DFT results

CH2CHCHCO* → CHCHCHCO* + H* on Ru(0001)
functional: harmonic transition-state theory on RPBE//rev-vdW-DF2
log10 k_fwd (s⁻¹) at 200 °C: 8.7
log10 k_fwd (s⁻¹) at 300 °C: 9.4
log10 k_fwd (s⁻¹) at 400 °C: 9.9
log10 of the reverse rate coefficient in s⁻¹ per surface site at 300 °C, for unit coverages of the reacting species: 6.3
reactive sticking coefficient at 300 °C (log10): 0.0